crystal  space group  system  functional  remark  result
rearranged fluorinated wurtzite ZnO(10-10) with surface F, after HF adsorption to a coverage of 6.0 nm⁻²  -  cell area 1.34 nm²  r²SCAN+rVV10  a rebuilt layer, which a real surface needn't reach  mean Bader charge of lifted surface Zn bonded to 3 F from the added atoms, before modification 1.33 e; average Bader atomic charge after the modification, for lifted surface Zn bonded to 3 of the added F 1.47 e; mean length of the intact back bonds to F, O before the modification (lifted surface Zn bonded to 3 F of the added atoms) 1.982 Å; mean length of the intact back bonds to F, O after the modification (lifted surface Zn bonded to 3 F of the added atoms) 2.176 Å
fragmentation of the cyclic adsorbate C(CH₃)(SiCl₃)CHCHCHCH into methyl-Cp and SiCl₃ adspecies on the silicon-terminated (011) facet of PtSi in the b < a < c setting  -  -  RPBE//rev-vdW-DF2  further bonds break past the saddle  activation energy (E_a) relative to the adsorbed reactant state 1.87 eV; apparent activation energy relative to the gas-phase reactant 1.50 eV
amorphous Al₂O₃ surface bearing 7.2 OH groups per nm²  -  reaction [C2H2N3]H* + MoCl5 → [C2H2N3]MoCl4* + HCl at a full inhibitor layer of 1,2,4-triazole (bound by triazole + OH* → C2H2N3* + H2O; 2.7 per nm²), less one molecule per cell,, supercell area of 1.11 nm²  rev-vdW-DF2//r²SCAN+rVV10  not checked against measurements; one patch of a glass that a learned potential made; the slab has a lower form  reaction energy to the fully separated products, referenced to the separated reactants 1.10 eV
amorphous SiO₂ bearing 4.1 OH groups per square nanometer  -  Ta atom (in Cl3Ta; bonded to 3 Cl, and to 2 O of the surface) of the adsorbed product of the step O-H* + O-TaCl4* → (O)2TaCl3* + HCl (earlier: TaCl5 binds at O-H and loses Cl as HCl), surface coverage 0.69 nm⁻²  PBEsol ΔSCF on r²SCAN+rVV10 geometries  its lab check passed, but had no case like this; one small patch, and a learned potential made the glass; the surface is metastable, as it has a lower form; its calibration, in a metal, may not carry over; the product may have lower forms; less sure for a transition metal in a compound  Ta 4f7/2 BE (vs. E_vac of the adsorbate-free surface, one-point calibration to experiment) 32.60 eV
aqueous [Mg(OH)(H2O)5]⁺  -  octahedral, singlet  ωB97M-V/SMD//B3LYP-D4 with no outer waters  -  IAO partial charge of Mg 1.65 e; average IAO charge per water ligand 0.05 e; IAO charge on the hydroxide ligand -0.90 e; most positive IAO partial charge among the hydrogen atoms 0.431 e
self-trapped holes (a peroxide at charge +2) in amorphous Ga2O3  -  on atoms within a few Å of an O site at the top of the valence band, originally bonded to Ga at 1.76 Å, Ga at 1.83 Å, Fermi level at the conduction band minimum, against the perfect film  DFT-r2SCAN  a learned potential made the glass; not checked against measurements, and a related check on crystals missed; a single hole may be bound too weakly; one site in one model  energy required to form the defect in charge state +1 2.24 eV
near-interface oxygen vacancy in a-Al₂O₃/a-In₃GaZn₂O₈  -  1.4 Å into the amorphous Al2O3 from interface 2, total charge +2, reaction: H in the O vacancy + H on a nearby anion → the vacancy + H2  HISS  one path at one site in one model; the reactants have a lower arrangement; not checked against measurements  ΔE‡ (forward) 1.36 eV
amorphous InGaZnO4 of low density (4.75 g/cm³)  -  Zn atom (bonded to 3 O at 1.86 to 1.90 Å), defect-free, quenched sample 2  DFT-r2SCAN  such values missed their lab check; a learned potential made the glass  C_Q(⁶⁷Zn) 52.7 MHz; quadrupole asymmetry parameter η 0.21
RuCl₂(CO) adsorbed on Ru(0001) already carrying 5.9 Cl adatoms per square nanometre  -  A = 1.02 nm²  rev-vdW-DF2  an adsorbed state may be short-lived  shortest Ru(adsorbate)–Ru(surface) bond length 2.45 angstrom; d(Cl_ads–Ru_surf), shortest 2.39 angstrom; Ru–C bond length in the adsorbate 1.84 angstrom; C–O bond length in the adsorbate 1.16 angstrom; maximum Ru–Cl bond distance in the adsorbate 2.35 angstrom
amorphous TiO₂ surface bearing 4.1 OH groups per nm²  -  reaction [C5H6N]* + Ru(tmm)(CO)3 → [C5H6N]Ru(tmm)(CO)2* + CO (Ru(tmm)(CO)3 = tricarbonyl(trimethylenemethane)ruthenium) at a full inhibitor layer of pyridine (bound by pyridine + H* → C5H6N*; 1.4 per nm²), less one molecule per cell,, supercell area of 1.46 nm²  r²SCAN+rVV10  not checked against measurements; a product has no bond to the surface, and might desorb; one patch of a glass that a learned potential made  energy change of reaction from isolated reactants to adsorbed products 1.16 eV; reaction energy to the fully separated products, referenced to the separated reactants 1.43 eV
amorphous In-Ga-Zn oxide (In:Ga:Zn = 4:1:1)  -  O atom (bonded to 1 In, 1 Ga and 2 Zn; 3.09 Å from the defect) at interstitial H (charge +1; as a hydroxyl; nearest metals Zn at 2.3 Å, In at 2.6 Å, Ga at 2.7 Å, In at 2.7 Å and In at 2.9 Å)  DFT-r2SCAN  not checked against measurements; a learned potential made the glass; includes a lasting rearrangement of the glass; without the cell's charged background, about 0.2 eV higher per unit of positive charge; with the core hole its sign may differ  O 1s binding energy shift without final-state effects, relative to the O average in the defect-free film 0.38 eV; initial-state chemical shift of the O 1s XPS binding energy from the same atom's defect-free value 0.42 eV
gas-phase dissociative electron attachment e⁻ + HNMe2 → CH2NHMe⁻ + H  -  parent molecule: dimethylamine  CCSD(T)//ωB97X-D3(BJ)  not checked against measurements  0 K thermochemical threshold energy 4.33 eV
orthorhombic TiNiSi  Pnma  after r2SCAN structural relaxation, unit cell with b < a < c  LAK  -  ⟨v_F⟩ 2.44 ×10⁵ m/s
InAs (F-43m) with Si on 6.25% of the As sites (1.1×10²¹ cm⁻³)  -  periodic array of neutral dopants, at the undoped r2SCAN+rVV10 lattice, no spin-orbit coupling  LAK on r²SCAN geometries  the same calculation in HSE06 missed its lab check  calculated change in the gap between the host-like VBM and CBM on doping 0.021 eV
aqueous half-reaction [VO2Cl2]⁻ + H2O + H⁺ + e⁻ ⇌ [VOCl2(OH)(H2O)]⁻  -  -  r²SCAN-D4/SMD//B3LYP-D4 with 12 explicit outer waters  the method's mean absolute error on like measurements is 0.30 V  E°_red (vs. SHE) 0.44 V
cleavage of CH₂N(C)CHC* into CH₂NC* and CHC* on δ-Ni₂Si(100) terminated by Ni (axis convention b < a < c)  -  -  optB88-vdW//rev-vdW-DF2  the same calculation in rev-vdW-DF2 missed its lab check  activation energy (E_a) relative to the adsorbed reactant state 0.70 eV
gas-phase dissociative electron attachment e⁻ + HfCl3(NHMe) → HfCl2(NHMe) + Cl⁻  -  -  B2GP-PLYP-D3(BJ)//ωB97X-D3(BJ)  not checked against measurements  0 K thermochemical threshold energy 1.83 eV
reaction C2H2* → 2 CH* on Ir(111) precovered with 7.8 CH per nm²  -  A = 1.03 nm²  harmonic transition-state theory on rev-vdW-DF2  this method missed its lab check on clean surfaces' barriers; the barrier may be too high, as the path starts above the reactants' lowest state; any barrier to entering the layer is left out  common logarithm of the reaction probability per surface collision from the gas phase at 300 °C, layer blocking not included 0.0
orthorhombic GeSe  -  Ti atom occupying a Ge lattice site  DD-RSH-CAM  this method missed its lab check on levels  ZPL position for electron capture by a center of charge +1 0.82 eV
single magnesium atom on free-standing graphene with a divacancy whose 4 rim carbons each carry one H  -  at the top of the penetration barrier  r²SCAN+rVV10  -  deformation energy of the sheet 1.41 eV
organosilicate glass (SiCOH) with one methyl group to three Si (modelled as Si30C10O55H30)  -  reaction Si-CH3 + H2O → Si-OH + CH4 of one molecule with one Si-CH3 bond, at one 1.83 Å bond picked as typical, with the attacked Si bonded to O at 1.61, O at 1.63, O at 1.65 and C at 1.83 Å, and the leaving C to 3 H and 1 Si at angles of 110°, 111° and 112° to the bond  transition-state theory on r²SCAN+rVV10  not checked against measurements; the glass is a bond-switching model; no tunnelling or back reaction  pre-exponential factor including the ZPE term at 25 °C (log10 of the value in s⁻¹) 12.8; log₁₀ k (k in s⁻¹, from the reactant complex, 400 °C) -4.3; log₁₀ k_eff (effective rate per bond in s⁻¹, equilibrium with 1 bar gas, 400 °C) -7.5; pre-exponential factor including the ZPE term at 400 °C (log10 of the value in s⁻¹) 11.7; log₁₀ k (k in s⁻¹, from the reactant complex, 900 °C) 2.1; log₁₀ k_eff (effective rate per bond in s⁻¹, equilibrium with 1 bar gas, 900 °C) -2.0
polar orthorhombic Hf₀.₅Zr₀.₅O₂ with Ce substituting for 12.5% of the cations  -  no applied stress, Hf₁₄Zr₁₄Ce₄O₆₄ quasirandom supercell (one configuration), homogeneous reversal via polar-spacer layer interchange  HSE06 on r²SCAN+rVV10 geometries  the band's highest image may be no saddle; another path to the same state is lower  calculated band gap E_g (at the transition state) 4.13 eV
electron-impact ion-pair formation from gas-phase IrI(CO)₃ producing IrI(CO)₂⁻ and CO⁺  -  -  r²SCAN-D4//ωB97X-D3(BJ)  not checked against measurements  0 K thermochemical threshold energy 13.21 eV
Ga- and Nb-codoped o-HfO₂ (Pca2₁), Ga at 12.5% and Nb at 12.5% of the cation sublattice  -  zero pressure, single Hf₂₄Ga₄Nb₄O₆₄ SQS realization, uniform (no nucleation or domain walls) switching via Pbcm with through-plane O displacement past the cations  DFT-PBEsol  not checked against measurements  ferroelectric switching energy barrier 140.1 meV per formula unit; E_reversed − E_initial (dopants fixed in place) 3.9 meV per formula unit; ½ΔP on switching, c-axis component 78.3 μC/cm²